Computed values

Q: What does harmonic transition-state theory on r2SCAN+rVV10//rev-vdW-DF2 give for the dehydrogenation of Hacac* to acac* and H* over Ru(0001) (Hacac: acetylacetone (enol), acac: acetylacetonate) (remark: the same calculation in rev-vdW-DF2 missed its lab check on barriers)?
A: The log10 of the forward rate coefficient in s⁻¹ at 200 °C is 7.5, the log10 of the forward rate coefficient in s⁻¹ at 300 °C is 8.6, the log10 of the forward rate coefficient in s⁻¹ at 400 °C is 9.3, the log10(k_rev/s⁻¹) at 300 °C, per site at unit coverages is 1.9 and the log₁₀ of the surface reaction probability per collision from the gas phase at 300 °C is 0.0.

Q: What does harmonic transition-state theory on rev-vdW-DF2 give for the dissociation of adsorbed CH3NCH2 into adsorbed CH3NCH and H on Rh(111) (remark: this method missed its lab check on barriers)?
A: The log10 of the forward rate coefficient in s⁻¹ at 200 °C is 10.1, the log10 of the forward rate coefficient in s⁻¹ at 300 °C is 10.7, the log10 of the forward rate coefficient in s⁻¹ at 400 °C is 11.1, the log10(k_rev/s⁻¹) at 300 °C, per site at unit coverages is 6.9 and the log₁₀ of the surface reaction probability per collision from the gas phase at 300 °C is 0.0.

Task: estimate the harmonic transition-state theory on optB88-vdW//rev-vdW-DF2 result for the reaction Ti(NH3)(Cp)* → Ti(Cp)* + NH3* on N/Ti-terminated TiN(100) (remark: the same calculation in rev-vdW-DF2 missed its lab check on barriers; the saddle has no imaginary mode on a rigid slab).
Answer: log10 of the forward rate coefficient in s⁻¹ at 200 °C 7.8, log10 of the forward rate coefficient in s⁻¹ at 300 °C 8.7, log10 of the forward rate coefficient in s⁻¹ at 400 °C 9.3 and log10(k_rev/s⁻¹) at 300 °C, per site at unit coverages 9.8

Task: estimate the harmonic transition-state theory on rev-vdW-DF2 result for the surface reaction cyclo[C(CH2CH3)(SiH2)CHCHCHCH](ads) → EtCp(ads) + SiH2(ads) on CoSi2(111) with Si termination (remark: this method missed its lab check on barriers).
Answer: log10 of the forward rate coefficient in s⁻¹ at 200 °C 8.4, log10 of the forward rate coefficient in s⁻¹ at 300 °C 9.2, log10 of the forward rate coefficient in s⁻¹ at 400 °C 9.8 and log10(k_rev/s⁻¹) at 300 °C, per site at unit coverages 4.9

Q: What does harmonic transition-state theory on optB88-vdW//rev-vdW-DF2 give for the reaction SiH2Cl* → SiH2* + Cl* on Si-terminated NiSi2(111) (remark: the same calculation in rev-vdW-DF2 missed its lab check on barriers)?
A: The log10 of the forward rate coefficient in s⁻¹ at 200 °C is 4.6, the log10 of the forward rate coefficient in s⁻¹ at 300 °C is 5.9, the log10 of the forward rate coefficient in s⁻¹ at 400 °C is 6.8 and the log10(k_rev/s⁻¹) at 300 °C, per site at unit coverages is 5.7.

Q: What does harmonic transition-state theory on rev-vdW-DF2 give for the elementary step Ir(CH2CHCH2)3* + O* → Ir(CH2CHCH2)2(CH2CCH2)* + OH* on Ir(211) (remark: this method missed its lab check on barriers; a much lower path may exist)?
A: The log10 of the forward rate constant in s⁻¹ at 200 °C, per site at unit coverages is -13.0, the log10 of the forward rate constant in s⁻¹ at 300 °C, per site at unit coverages is -8.5, the log10 of the forward rate constant in s⁻¹ at 400 °C, per site at unit coverages is -5.3 and the log10(k_rev/s⁻¹) at 300 °C, per site at unit coverages is -14.2.

Q: What does harmonic transition-state theory on rev-vdW-DF2 give for the reaction CH* → C* + H* on Mo/Si-terminated tetragonal MoSi2(110) (remark: this method missed its lab check on barriers)?
A: The log10 of the forward rate coefficient in s⁻¹ at 200 °C is -2.7, the log10 of the forward rate coefficient in s⁻¹ at 300 °C is 0.1, the log10 of the forward rate coefficient in s⁻¹ at 400 °C is 2.1 and the log10(k_rev/s⁻¹) at 300 °C, per site at unit coverages is 6.1.

Q: What does harmonic transition-state theory on r2SCAN+rVV10//rev-vdW-DF2 give for dissociation of adsorbed SiH2Cl into SiHCl* and H* on Si-terminated TaSi2(10-12) (remark: the same calculation in rev-vdW-DF2 missed its lab check on barriers; further bonds break past the saddle)?
A: The log10 of the forward rate coefficient in s⁻¹ at 200 °C is 13.0, the log10 of the forward rate coefficient in s⁻¹ at 300 °C is 13.1, the log10 of the forward rate coefficient in s⁻¹ at 400 °C is 13.1 and the log10(k_rev/s⁻¹) at 300 °C, per site at unit coverages is 9.9.

Task: estimate the harmonic transition-state theory on r2SCAN+rVV10//rev-vdW-DF2 result for CHCHCHCHCHCHCHC* → CHCHCHCH* + CHCHCHC* on Al-terminated θ-CuAl2(001) (remark: the same calculation in rev-vdW-DF2 missed its lab check on barriers).
Answer: log10 of the forward rate coefficient in s⁻¹ at 200 °C -2.1, log10 of the forward rate coefficient in s⁻¹ at 300 °C 0.6, log10 of the forward rate coefficient in s⁻¹ at 400 °C 2.6 and log10(k_rev/s⁻¹) at 300 °C, per site at unit coverages 2.9

Q: What does harmonic transition-state theory on optB88-vdW//rev-vdW-DF2 give for the surface reaction CH3NCH2_ads → CH2NCH2_ads + H_ads on NiSi(111), Ni/Si termination (remark: the same calculation in rev-vdW-DF2 missed its lab check on barriers)?
A: The log10 of the forward rate coefficient in s⁻¹ at 200 °C is 2.7, the log10 of the forward rate coefficient in s⁻¹ at 300 °C is 4.5, the log10 of the forward rate coefficient in s⁻¹ at 400 °C is 5.7, the log10(k_rev/s⁻¹) at 300 °C, per site at unit coverages is 3.1 and the log₁₀ of the surface reaction probability per collision from the gas phase at 300 °C is 0.0.

Q: What does harmonic transition-state theory on r2SCAN+rVV10//rev-vdW-DF2 give for the reaction CH3OH* → CH3* + OH* on Si-terminated IrSi(011) (axes b < a < c) (remark: the same calculation in rev-vdW-DF2 missed its lab check on barriers)?
A: The log10 of the forward rate coefficient in s⁻¹ at 200 °C is 2.5, the log10 of the forward rate coefficient in s⁻¹ at 300 °C is 4.4, the log10 of the forward rate coefficient in s⁻¹ at 400 °C is 5.8, the log10(k_rev/s⁻¹) at 300 °C, per site at unit coverages is -13.0 and the log₁₀ of the surface reaction probability per collision from the gas phase at 300 °C is -2.0.

Q: What does harmonic transition-state theory on rev-vdW-DF2 give for the dissociation step *CCN → *CN + *C on the (110) facet of IrAl terminated by both Al and Ir (remark: this method missed its lab check on barriers; the surface itself rearranges)?
A: The log10 of the forward rate coefficient in s⁻¹ at 200 °C is -0.7, the log10 of the forward rate coefficient in s⁻¹ at 300 °C is 1.7, the log10 of the forward rate coefficient in s⁻¹ at 400 °C is 3.3 and the log10(k_rev/s⁻¹) at 300 °C, per site at unit coverages is 2.3.

Q: What does harmonic transition-state theory on r2SCAN+rVV10//rev-vdW-DF2 give for the reaction MoO2Cl2* → MoOCl2* + O* on Mo(321) (remark: the same calculation in rev-vdW-DF2 missed its lab check on barriers; it probably has a faster way to split)?
A: The log10 of the forward rate coefficient in s⁻¹ at 200 °C is 10.6, the log10 of the forward rate coefficient in s⁻¹ at 300 °C is 11.1, the log10 of the forward rate coefficient in s⁻¹ at 400 °C is 11.4, the log10(k_rev/s⁻¹) at 300 °C, per site at unit coverages is 7.1 and the log₁₀ of the surface reaction probability per collision from the gas phase at 300 °C is 0.0.

Task: estimate the harmonic transition-state theory on rev-vdW-DF2 result for breakdown of SiH3CH3 already adsorbed on Si/Ti-terminated Ti5Si3(0001) into CH3* and SiH3* (remark: this method missed its lab check on barriers; the program warned about an electronic state; it probably has a faster way to split).
Answer: log10 of the forward rate coefficient in s⁻¹ at 200 °C 1.1, log10 of the forward rate coefficient in s⁻¹ at 300 °C 3.2, log10 of the forward rate coefficient in s⁻¹ at 400 °C 4.7, log10(k_rev/s⁻¹) at 300 °C, per site at unit coverages -1.9 and log₁₀ of the surface reaction probability per collision from the gas phase at 300 °C 0.0

Task: estimate the harmonic transition-state theory on rev-vdW-DF2 result for the reaction Ta((CH3)3CNH2)N* → TaN* + (CH3)3CNH2* on N-terminated ε-TaN(10-11) (remark: this method missed its lab check on barriers).
Answer: log10 of the forward rate coefficient in s⁻¹ at 200 °C -4.3, log10 of the forward rate coefficient in s⁻¹ at 300 °C -1.2, log10 of the forward rate coefficient in s⁻¹ at 400 °C 0.9 and log10(k_rev/s⁻¹) at 300 °C, per site at unit coverages -2.5

Q: What does harmonic transition-state theory on RPBE//rev-vdW-DF2 give for the loss of one CH3CH(CH2)CH3 ligand from Al(CH3CH(CH2)CH3)2(Me-amd)* to give Al(CH3CH(CH2)CH3)(Me-amd)* + CH3CH(CH2)CH3* on RhAl(110) (Al/Rh-terminated) (Me-amd: N,N'-dimethylacetamidinate) (remark: the reactant is unbound in this method, so this means little)?
A: The log10 of the forward rate coefficient in s⁻¹ at 200 °C is 10.2, the log10 of the forward rate coefficient in s⁻¹ at 300 °C is 10.8 and the log10 of the forward rate coefficient in s⁻¹ at 400 °C is 11.3.

Task: estimate the harmonic transition-state theory on r2SCAN+rVV10//rev-vdW-DF2 result for SiH2SiH2* → 2 SiH2* on the Si-terminated PtSi(011) surface (b < a < c) (remark: the same calculation in rev-vdW-DF2 missed its lab check on barriers).
Answer: log10 of the forward rate coefficient in s⁻¹ at 200 °C 1.3, log10 of the forward rate coefficient in s⁻¹ at 300 °C 3.3, log10 of the forward rate coefficient in s⁻¹ at 400 °C 4.6 and log10(k_rev/s⁻¹) at 300 °C, per site at unit coverages 7.9

Task: estimate the harmonic transition-state theory on rev-vdW-DF2 result for the elementary step CH2NH2* → CH2* + NH2* over silicon-terminated ZrSi2(021) indexed with c < a < b (remark: this method missed its lab check on barriers).
Answer: log10 of the forward rate coefficient in s⁻¹ at 200 °C -2.8, log10 of the forward rate coefficient in s⁻¹ at 300 °C 0.0, log10 of the forward rate coefficient in s⁻¹ at 400 °C 2.0 and log10(k_rev/s⁻¹) at 300 °C, per site at unit coverages -8.4

Q: What does harmonic transition-state theory on r2SCAN+rVV10//rev-vdW-DF2 give for dissociation of adsorbed Si3H8 into SiH3SiHSiH3* and H* on Si-terminated Mo3Si(110) (remark: the same calculation in rev-vdW-DF2 missed its lab check on barriers; it probably has a faster way to split)?
A: The log10 of the forward rate coefficient in s⁻¹ at 200 °C is 9.5, the log10 of the forward rate coefficient in s⁻¹ at 300 °C is 10.2, the log10 of the forward rate coefficient in s⁻¹ at 400 °C is 10.7 and the log₁₀ of the surface reaction probability per collision from the gas phase at 300 °C is 0.0.

Q: What does harmonic transition-state theory on r2SCAN+rVV10//rev-vdW-DF2 give for the reaction P2* → 2 P* on Si-terminated C54-TiSi2(111) (remark: the same calculation in rev-vdW-DF2 missed its lab check on barriers)?
A: The log10 of the forward rate coefficient in s⁻¹ at 200 °C is 8.5, the log10 of the forward rate coefficient in s⁻¹ at 300 °C is 9.2, the log10 of the forward rate coefficient in s⁻¹ at 400 °C is 9.7 and the log10(k_rev/s⁻¹) at 300 °C, per site at unit coverages is 7.2.

Q: What does harmonic transition-state theory on RPBE//rev-vdW-DF2 give for the reaction Ni(CH2CHCH2)(Cp)* + H* → Ni(CH2CHCH2)* + CpH* on Ni-terminated δ-Ni2Si(100) (axes b < a < c)?
A: The log10 of the forward rate constant in s⁻¹ at 200 °C, per site at unit coverages is 5.6, the log10 of the forward rate constant in s⁻¹ at 300 °C, per site at unit coverages is 6.8, the log10 of the forward rate constant in s⁻¹ at 400 °C, per site at unit coverages is 7.7 and the log10(k_rev/s⁻¹) at 300 °C, per site at unit coverages is 2.0.

Q: What does harmonic transition-state theory on rev-vdW-DF2 give for the formation of Al(C2H5)* and N(CH3)2* from Al(N(CH3)2)(C2H5)* on the Al-terminated γ-TiAl(110) slab (remark: this method missed its lab check on barriers)?
A: The log10 of the forward rate coefficient in s⁻¹ at 200 °C is 6.0, the log10 of the forward rate coefficient in s⁻¹ at 300 °C is 7.4, the log10 of the forward rate coefficient in s⁻¹ at 400 °C is 8.3 and the log10(k_rev/s⁻¹) at 300 °C, per site at unit coverages is 8.6.

Task: estimate the harmonic transition-state theory on rev-vdW-DF2 result for breakdown of Hf(HCl)NCl2 already adsorbed on Hf/N-terminated HfN(100) into HfNCl2* and HCl* (remark: this method missed its lab check on barriers; freeing the products takes more than this barrier; a reactant or product has no intact minimum).
Answer: log10 of the forward rate coefficient in s⁻¹ at 200 °C 11.7, log10 of the forward rate coefficient in s⁻¹ at 300 °C 11.9 and log10 of the forward rate coefficient in s⁻¹ at 400 °C 12.0

Task: estimate the harmonic transition-state theory on optB88-vdW//rev-vdW-DF2 result for the reaction AlI4* → AlI3* + I* on Al/Sc-terminated Al3Sc(111) (remark: the same calculation in rev-vdW-DF2 missed its lab check on barriers; further bonds break past the saddle).
Answer: log10 of the forward rate coefficient in s⁻¹ at 200 °C 9.8, log10 of the forward rate coefficient in s⁻¹ at 300 °C 10.2, log10 of the forward rate coefficient in s⁻¹ at 400 °C 10.6 and log10(k_rev/s⁻¹) at 300 °C, per site at unit coverages 1.3